{"formula": "cubic perovskite barium ruthenate", "sg": "Pm-3m, cubic", "case": "at 600 K", "xc": "DFT-r2SCAN", "wavenumber below which vibrational modes carry 50% of the heat current [cm⁻¹]": 91, "wavenumber below which vibrational modes carry 90% of the heat current [cm⁻¹]": 283}
{"formula": "orthorhombic Ca2CuO3 (dicalcium cuprate)", "sg": "Immm, orthorhombic", "xc": "DFT-r2SCAN", "mean αL (100 K) [ppm/K]": 5.5, "mean αL (200 K) [ppm/K]": 10.6, "mean αL (300 K) [ppm/K]": 12.6, "mean αL (400 K) [ppm/K]": 13.5, "mean αL (500 K) [ppm/K]": 13.9, "mean αL (700 K) [ppm/K]": 14.4}
{"formula": "tetragonal Ca2CoAl4Ge2", "sg": "I4/mmm, tetragonal", "xc": "DFT-r2SCAN", "a-axis resistivity at 300 K [μΩ-cm]": 25, "c-axis resistivity at 300 K [μΩ-cm]": 95}
{"formula": "orthorhombic In2TiO5 (indium titanate)", "sg": "Cmcm, orthorhombic", "xc": "DFT-r2SCAN", "constant-volume specific heat (Cv, 298 K) [J/(g K)]": 0.434}
{"formula": "Tl2CO3", "sg": "C2/m", "xc": "r²SCAN+rVV10", "Tl root mean square displacement (1D RMSD) at 0 K [Å]": 0.044, "C root mean square displacement (1D RMSD) at 0 K [Å]": 0.060, "O root mean square displacement (1D RMSD) at 0 K [Å]": 0.075}
{"formula": "anti-Ruddlesden-Popper Sr4P2O", "case": "electrons as charge carriers", "xc": "HSE06+SOC", "highest power factor normalised by the relaxation time at 300 K [×10¹⁰ W/(m K² s)]": 2.7, "highest power factor normalised by the relaxation time at 600 K [×10¹⁰ W/(m K² s)]": 7.1, "highest power factor normalised by the relaxation time at 900 K [×10¹⁰ W/(m K² s)]": 12}
{"formula": "orthorhombic Ba6Mg7F26", "sg": "Immm, orthorhombic", "xc": "DFT-r2SCAN", "high-frequency dielectric constant": 2.27, "ionic contribution to the dielectric constant": 8.50, "refractive index n": 1.51, "refractive index anisotropy (Δn)": 0.009, "reflectance in the transparent region below the gap": 0.041, "electronic polarizability αe [Å³ per formula unit]": 37.7}
{"formula": "cubic HfAuIn", "sg": "F-43m, cubic", "xc": "DFT-r2SCAN", "high-frequency dielectric constant": 18.8, "ionic contribution to the dielectric constant": 3.05, "refractive index n": 4.34, "refractive index anisotropy (Δn)": 0.000, "reflectance in the transparent region below the gap": 0.391, "electronic polarizability αe [Å³ per formula unit]": 13.6}